Computed values

formula & symmetry & case & functional & result \\
\hline
In2 Mo9 Na2 Se11 & C2/c & temperature: 300 & DFT-r2SCAN & four-phonon contribution to the total scattering rate of heat-carrying phonons at 300 K (BTE, r2SCAN) 18.3 %; MFP below which phonons contribute 50% of κ_lat at 300 K (r²SCAN, BTE) 17.1 nm \\
Ca2 Mn3 O8 & R-3m & temperature: 300 & DFT-r2SCAN & four-phonon contribution to the total scattering rate of heat-carrying phonons at 300 K (BTE, r2SCAN) 2.2 %; MFP below which phonons contribute 50% of κ_lat at 300 K (r²SCAN, BTE) 49.8 nm \\
spinel MgCr2O4 & - & temperature: 300 & DFT-r2SCAN & four-phonon contribution to the total scattering rate of heat-carrying phonons at 300 K (BTE, r2SCAN) 4.6 %; MFP below which phonons contribute 50% of κ_lat at 300 K (r²SCAN, BTE) 224.2 nm \\
Ba4 Sn19 Zn4 & I-43m & temperature: 300 & r2SCAN+rVV10 & four-phonon contribution to the total scattering rate of heat-carrying phonons at 300 K (BTE, r2SCAN) 20.0 % \\
Ca3Bi2O8 & I41/a & temperature: 300 & DFT-r2SCAN & four-phonon contribution to the total scattering rate of heat-carrying phonons at 300 K (BTE, r2SCAN) 4.7 %; MFP below which phonons contribute 50% of κ_lat at 300 K (r²SCAN, BTE) 24.8 nm \\
B3 Cu1 S3 Se1 & C2/m & temperature: 300 & DFT-r2SCAN & four-phonon contribution to the total scattering rate of heat-carrying phonons at 300 K (BTE, r2SCAN) 10.8 %; MFP below which phonons contribute 50% of κ_lat at 300 K (r²SCAN, BTE) 41.7 nm \\
Ba9Cd4Sb8Te & Pbam & temperature: 300 & r2SCAN+rVV10 & four-phonon contribution to the total scattering rate of heat-carrying phonons at 300 K (BTE, r2SCAN) 21.0 %; MFP below which phonons contribute 50% of κ_lat at 300 K (r²SCAN, BTE) 6.5 nm \\
B6 O13 Zn4 & I-43m & temperature: 300 & DFT-r2SCAN & four-phonon contribution to the total scattering rate of heat-carrying phonons at 300 K (BTE, r2SCAN) 3.7 % \\
Cu1 O6 Ta1 V1 & P2_1/c & temperature: 300 & DFT-r2SCAN & four-phonon contribution to the total scattering rate of heat-carrying phonons at 300 K (BTE, r2SCAN) 7.6 %; MFP below which phonons contribute 50% of κ_lat at 300 K (r²SCAN, BTE) 31.8 nm \\
Ga24 N26 O4 Zn7 & Imm2 & temperature: 300 & DFT-r2SCAN & four-phonon contribution to the total scattering rate of heat-carrying phonons at 300 K (BTE, r2SCAN) 4.7 %; MFP below which phonons contribute 50% of κ_lat at 300 K (r²SCAN, BTE) 243.8 nm \\
Al3 Ga3 Os4 Ru5 Si9 & P-1 & temperature: 300 & DFT-r2SCAN & four-phonon contribution to the total scattering rate of heat-carrying phonons at 300 K (BTE, r2SCAN) 4.8 %; MFP below which phonons contribute 50% of κ_lat at 300 K (r²SCAN, BTE) 74.7 nm \\
Hg1 Mn2 S3 & P3m1 & temperature: 300 & DFT-r2SCAN & four-phonon contribution to the total scattering rate of heat-carrying phonons at 300 K (BTE, r2SCAN) 25.5 %; MFP below which phonons contribute 50% of κ_lat at 300 K (r²SCAN, BTE) 8.6 nm \\
Cd1 Cu1 O6 Pt2 & Cmmm & temperature: 300 & r2SCAN+rVV10 & four-phonon contribution to the total scattering rate of heat-carrying phonons at 300 K (BTE, r2SCAN) 6.5 %; MFP below which phonons contribute 50% of κ_lat at 300 K (r²SCAN, BTE) 133.3 nm \\
Ce1 S6 Ta3 & R32 & temperature: 300 & DFT-r2SCAN & four-phonon contribution to the total scattering rate of heat-carrying phonons at 300 K (BTE, r2SCAN) 6.1 %; MFP below which phonons contribute 50% of κ_lat at 300 K (r²SCAN, BTE) 111.6 nm \\
Mg2NiO3 & P-3m1 & temperature: 300 & DFT-r2SCAN & four-phonon contribution to the total scattering rate of heat-carrying phonons at 300 K (BTE, r2SCAN) 6.4 %; MFP below which phonons contribute 50% of κ_lat at 300 K (r²SCAN, BTE) 34.0 nm; relative increase in r²SCAN κ_lat at T = 300 K on removing phonon-isotope scattering 6.8 % \\
Al6 Mg5 O14 & P-1 & temperature: 300 & DFT-r2SCAN & four-phonon contribution to the total scattering rate of heat-carrying phonons at 300 K (BTE, r2SCAN) 2.4 %; MFP below which phonons contribute 50% of κ_lat at 300 K (r²SCAN, BTE) 72.6 nm \\
Zr6Ta2O17 & Ima2 & temperature: 300 & DFT-r2SCAN & four-phonon contribution to the total scattering rate of heat-carrying phonons at 300 K (BTE, r2SCAN) 5.0 %; MFP below which phonons contribute 50% of κ_lat at 300 K (r²SCAN, BTE) 12.9 nm \\
P1 S3 V1 & C2/m & temperature: 300 & r2SCAN+rVV10 & four-phonon contribution to the total scattering rate of heat-carrying phonons at 300 K (BTE, r2SCAN) 4.4 %; MFP below which phonons contribute 50% of κ_lat at 300 K (r²SCAN, BTE) 89.5 nm \\
B1 S1 & R-3m & temperature: 300 & r2SCAN+rVV10 & four-phonon contribution to the total scattering rate of heat-carrying phonons at 300 K (BTE, r2SCAN) 2.5 %; MFP below which phonons contribute 50% of κ_lat at 300 K (r²SCAN, BTE) 261.1 nm \\
Cd4Mn8Se3S9 & P-4m2 & temperature: 300 & DFT-r2SCAN & four-phonon contribution to the total scattering rate of heat-carrying phonons at 300 K (BTE, r2SCAN) 23.0 %; MFP below which phonons contribute 50% of κ_lat at 300 K (r²SCAN, BTE) 40.1 nm \\
ordered CeTa1.5Nb1.5Se3S3 & P-62m & temperature: 300 & DFT-r2SCAN & four-phonon contribution to the total scattering rate of heat-carrying phonons at 300 K (BTE, r2SCAN) 3.7 %; MFP below which phonons contribute 50% of κ_lat at 300 K (r²SCAN, BTE) 47.1 nm \\
Co1 Cr1 Mg1 S4 & Imma & temperature: 300 & DFT-r2SCAN & four-phonon contribution to the total scattering rate of heat-carrying phonons at 300 K (BTE, r2SCAN) 4.1 %; MFP below which phonons contribute 50% of κ_lat at 300 K (r²SCAN, BTE) 130.0 nm \\
Mn1 O5 Y2 & C2/m & temperature: 300 & DFT-r2SCAN & four-phonon contribution to the total scattering rate of heat-carrying phonons at 300 K (BTE, r2SCAN) 2.0 %; MFP below which phonons contribute 50% of κ_lat at 300 K (r²SCAN, BTE) 86.9 nm \\